a parallel bilayer of SnS2 on ZrS2 in AbC CaB stacking (stacking listed bottom to top, anions in uppercase, layers strained to a common in-plane lattice constant) was studied in DFT (LDA) (remark: not checked against measurements), where its stacking energy relative to AbC AbC equals 75.86 meV per unit cell, its vertical separation between the closest atomic planes of neighboring layers equals 3.443 angstrom and its potential step (top vacuum minus bottom vacuum) equals 179.2 mV.
adsorbed BO on the Ru/Si-terminated (110) surface of CsCl-type RuSi was studied in rev-vdW-DF2, where its shortest B–Ru bond length between adsorbate and surface equals 2.04 angstrom and its d_B–O of the adsorbed species equals 1.25 angstrom.
the gas-phase reaction RhCl(PF3)2 → RhCl(PF3) + PF3 was studied in RPBE//PBE0-D3(BJ) (remark: not checked against measurements; spin-orbit coupling is treated only roughly; a ground state's spin is unsure), where its reaction enthalpy at 298 K equals 182.3 kJ mol⁻¹.
the Rh-Rh contact between fcc (111) faces with interfacial C at 7.1 at/nm² (from the lower lead upward, close-packed rows aligned, the leads mutually twinned) was studied in PBEsol + Landauer transport (remark: the same calculation in r2SCAN missed its lab check on sharp joins of pure metals; an idealized interface), where its specific resistance equals 0.378 fΩ m², its mean probability of electron backscattering at the interface equals 45.0 % and its areal Landauer conductance equals 1.191 ×10¹⁵ S/m².
Within DFT (r2SCAN), near-interface regular oxygen atom, a-HfO2 on a-InGaZnO4 (1.4 Å into the amorphous InGaZnO4 from interface 1, total charge +1, reaction: O-H → H on another O, sought towards the channel's middle) (remark: one path at one site in one model; the products have a lower arrangement; not checked against measurements) is found to have a reverse barrier of 0.22 eV and a reaction energy (negative = exothermic) of 0.22 eV.
the decomposition of chemisorbed or physisorbed ScHI2 to surface-bound ScI2 and H on Al/Sc-terminated Al3Sc(111) was studied in harmonic transition-state theory on rev-vdW-DF2 (remark: this method missed its lab check on barriers), where its log10(k_1/s⁻¹), forward step, T = 200 °C equals 11.3, its log10(k_1/s⁻¹), forward step, T = 300 °C equals 11.7, its log10(k_1/s⁻¹), forward step, T = 400 °C equals 11.9 and its log10(k_rev/s⁻¹) at 300 °C, per site at unit coverages equals 11.3.
A neutral C vacancy in Ta2AlC (space group P63/mmc) (removed C referred to the pure element) was studied in PBEsol on rescaled r²SCAN geometries (remark: not checked against measurements), where its energy of formation equals 2.27 eV.
Within ωB97M-V//ωB97X-D3(BJ), the gas-phase dissociative electron attachment e⁻ + MoCp2(OMe) → MoCp2 + OCH3⁻ (remark: not checked against measurements) is found to have a thermochemical onset at 0 K of 1.18 eV.